Computed values

r2SCAN run on V-phase Al5Cu6Mg2 finished: ⟨q_Bader⟩(Mg) = 1.60 e, ⟨q_Bader⟩(Cu) = -1.55 e, ⟨q_Bader⟩(Al) = 1.22 e
r2SCAN run on Nb4Ti2Ge3C3 (space group C2/c) finished: ⟨q_Bader⟩(Ti) = 1.52 e, ⟨q_Bader⟩(Nb) = 1.38 e, ⟨q_Bader⟩(Ge) = -0.94 e, ⟨q_Bader⟩(C) = -1.91 e